Compound & System & Theory & Remark & Vacuum level with the adsorbate relative to that of the adsorbate-free surface [eV] \\
\hline
hydroxyl-covered wurtzite-type ZnO(0001) bearing 5.6 bridge-bonded OH groups per square nanometer & reacted SiH3(NiPr2) (split into C6H16NSi (on O) and H (on Zn)), θ = 0.92 nm⁻² & r2SCAN on r2SCAN+rVV10 geometries & the slab has an unscreened polarization field; other products may be lower & 0.73 \\
OH-terminated amorphous HfO$_{2}$ (6.7 OH nm⁻²) & intact adsorbed tBuNH2, θ = 0.84 nm⁻² & r2SCAN on r2SCAN+rVV10 geometries & one small patch, and a learned potential made the glass & -0.38 \\
bare r-TiO$_{2}$(110) (rutile phase) & reacted Hf(NMe2)4 (split into C6H18HfN3 (on O and Ti) and C2H6N (on Ti)), θ = 0.87 nm⁻² & r2SCAN on r2SCAN+rVV10 geometries & other products may be lower & -1.69 \\
silicon (100) surface (2×1) whose dimers each carry one hydrogen atom and one OH group, with all the groups on the same side of the row & reacted SOCl2 (split into Cl2S (with no bond to the surface) and O (on Si)), θ = 0.85 nm⁻² & r2SCAN on r2SCAN+rVV10 geometries & the surface is metastable, as it has a lower form; other products may be lower & 0.22 \\
p(2×2) asymmetric-dimer reconstruction of clean Ge(100) & adsorbed product of the step SiH3(NiPr2) → SiH3* + NiPr2*, θ = 0.78 nm⁻² & r2SCAN on r2SCAN+rVV10 geometries & the product may have lower forms & -0.42 \\
hydroxylated α-Al$_{2}$O$_{3}$(0001) substrate with 5.1 × 10¹⁴ terminal and 5.1 × 10¹⁴ bridging OH groups per cm² & adsorbed product of the step O-H* + SiH(NMe2)3 → O-SiH(NMe2)2* + HNMe2, θ = 0.73 nm⁻² & r2SCAN on r2SCAN+rVV10 geometries & the product may have lower forms & -0.50 \\
bare monoclinic ZrO2(-111) & intact adsorbed NMe3, coverage 0.75 per nm² & r2SCAN on r2SCAN+rVV10 geometries & - & -0.68 \\
α-cristobalite SiO2(101) with 4.9 Cl per nm² & reacted AlMe2Cl (split into CH3AlCl2 (with Cl from the slab, on Cl) and CH3 (on Si)), coverage 0.61 per nm² & r2SCAN on r2SCAN+rVV10 geometries & other products may be lower & 0.28 \\
(111)-oriented bixbyite In$_{2}$O$_{3}$ with a bare surface & reacted ZrCl4 (split into Cl3Zr (on In and O) and Cl (on In)), θ = 0.56 nm⁻² & r2SCAN on r2SCAN+rVV10 geometries & other products may be lower & 0.77 \\
GaN(0001), with OH on three in four of the top Ga atoms and H2O on the rest & adsorbed product of the step O-H* + InMe3 → O-InMe2* + CH4, coverage 0.95 per nm² & r2SCAN on r2SCAN+rVV10 geometries & the slab has an unscreened polarization field; the surface is metastable, as it has a lower form; the product may have lower forms & -0.07 \\
adsorbate-free β-Si$_{3}$N$_{4}$(10$\bar{1}$0) & reacted WF6 (split into F4W (on N) and 2 × F (on Si)), θ = 0.76 nm⁻² & r2SCAN on r2SCAN+rVV10 geometries & other products may be lower & 0.42 \\
bare 4H-SiC(11-20) & reacted H2O (split into OH (on Si) and H (on C)), coverage 0.93 per nm² & r2SCAN on r2SCAN+rVV10 geometries & other products may be lower & 0.03 \\
β-phase Ga$_{2}$O$_{3}$ (010) facet with a hydroxyl layer of 5.8 terminally bound and 5.8 bridge-bonded OH per nm² & reacted HCl (split into Cl (on Ga) and H (on O)), θ = 0.73 nm⁻² & r2SCAN on r2SCAN+rVV10 geometries & other products may be lower & 0.30 \\
hydroxyl-terminated hexagonal La$_{2}$O$_{3}$(0001) with a surface OH density of 10.0 nm⁻² & adsorbed product of the step OH* + aniline → NHPh* + H2O, θ = 0.83 nm⁻² & r2SCAN on r2SCAN+rVV10 geometries & one of several forms of this termination; the surface is metastable, as it has a lower form; the product may have lower forms & 0.39 \\